{"formula": "bare Co(0001)", "case": "Cl atom (bonded to 3 Co of the surface) of the adsorbed product of the step MoO2Cl2 → MoO2Cl* + Cl*, coverage 1.19 per nm²", "xc": "r²SCAN+rVV10", "remark": "the product may have lower forms", "shortest bond length Cl-Co (to the surface) [Å]": 2.33, "longest bond length Cl-Co (to the surface) [Å]": 2.35, "height above the adsorbate-free surface's top heavy atom [Å]": 1.9}